Simulation summary

The (001) surface of MnRu6Si5 (space group Cmmm) (ending in half a plane of Si over 3 Ru) was studied in DFT-r2SCAN, where its surface energy equals 2.19 J/m2.
Within DFT-r2SCAN, Ti5Te4(100) (space group I4/m) (terminated by Te over Ti) is found to have a surface energy of 0.45 J/m2.
A (10-10) slab of silver monofluoride (AgF) (space group P63/mmc) (terminated by a half-occupied layer of F over Ag) was studied in DFT-r2SCAN, where its surface energy equals 0.48 J/m2.
Within r2SCAN+U, the (101) surface of Mn2GeO4 (space group Pbam) (ending in O over O) is found to have a surface energy of 1.03 J/m2.
Within DFT-r2SCAN, InNb2O6(10-1) (space group C2/m) (terminated by O over O and NbO) is found to have a surface energy of 0.41 J/m2.
Within DFT-r2SCAN, the (112) surface of CdSO4 (space group Cmcm) (ending in O over O and O) is found to have a surface energy of 0.44 J/m2.
Within DFT-r2SCAN, C14 WBe2(10-10) (space group P63/mmc) (terminated by a half-occupied layer of Be over 2 Be and W2Be) is found to have a surface energy of 3.49 J/m2.
Within r2SCAN+rVV10, the (20-1) surface of monoclinic NbTe2 (space group C2/m) (ending in Te over Te and Te) is found to have a surface energy of 0.23 J/m2.